First-principles data

Compound	Space group	System	Method	Result
TaNbMoP₃ (tantalum niobium molybdenum phosphide)	P6̄	-	DFT (PBEsol)	elastic tensor component C33 436.7 GPa; elastic tensor component C44 202.0 GPa; directionally averaged bare plasma frequency 3.885 eV; intraband plasma energy for polarisation parallel to the basal plane 3.753 eV; unscreened plasma frequency along c 4.136 eV; directionally averaged resistivity–mean free path product 15.06 10⁻¹⁶ Ω m²
MgZn2O3	I-4m2	+2% biaxial strain in the (100) plane	rigid-ion Morse (force field)	strain energy 6.358 meV per atom; direction-averaged in-plane stress σ_ip (positive for tension) 4.357 GPa